Calculated properties

compound, space group, functional, calculated bandgap [eV]
Sr₆AlIr₂O₁₂, C2/m, HSE06, 0.65